Calculated properties

Compound & Space group & System & Theory & Atomic volume [Å³/atom] \\
\hline
cubic PtBe & Pm-3m & - & r2SCAN meta-GGA & 11 \\
tetragonal Cs2SnCl4 & I4/mmm & - & r2SCAN+rVV10 & 37 \\
trigonal Li3LaP2 & P-3m1 & - & r2SCAN meta-GGA & 18 \\
orthorhombic Rb2P2S6 & Immm & - & r2SCAN+rVV10 & 27 \\
hexagonal Ni2Sn & P6_3/mmc & - & r2SCAN meta-GGA & 14 \\
orthorhombic UWO6 & Amm2 & - & r2SCAN+D4 & 16 \\
orthorhombic Li4SnS4 & I222 & - & r2SCAN+rVV10 & 20 \\
tetragonal Li2LaGaSe4 & I-42m & - & r2SCAN+rVV10 & 23 \\
Nd2ZnTiO6 & P21/c & - & r2SCAN meta-GGA & 12 \\
orthorhombic KTh4Ni4 & Pmmn & no spin & r2SCAN+rVV10 & 25 \\
Hf2Bi & C2/m & - & r2SCAN+rVV10 & 23 \\
rhombohedral Ba3AlGeF5 & R-3m & - & r2SCAN meta-GGA & 21 \\
trigonal Pb2Bi2Te5 & P-3m1 & - & r2SCAN meta-GGA & 37 \\
tetragonal Ti2Ge2SbS & P4/nmm & - & r2SCAN meta-GGA & 17 \\
CsLiY2O4 & P63/mmc & - & r2SCAN meta-GGA & 15 \\
hexagonal AcMgSi & P6_3/mmc & - & r2SCAN meta-GGA & 27 \\